triclinic Sm3AuO6 (samarium gold oxide) (space group P-1) by r2SCAN -> m_e* at 6° from b 0.89 m0, m_e* at 7° from a 2.7 m0, m_e* (2° from c*) 34 m0
monoclinic RbHg3F7 (rubidium mercury fluoride) (space group C2/m) by r2SCAN -> electron m* (∥ b) 0.40 m0, electron effective mass m_e* at 10° to [10−1] 0.46 m0, electron effective mass m_e* at 3° to [101] 0.48 m0
hexagonal CuAuAl2O4 (copper gold aluminum oxide) (space group P-6m2) by r2SCAN -> in-plane electron effective mass m*_ab 1.4 m0, electron effective mass along [001] 0.41 m0
orthorhombic NaCeCuTe3 (sodium cerium copper telluride) (space group Cmcm) by r2SCAN+rVV10 -> effective electron mass in the a direction 19 m0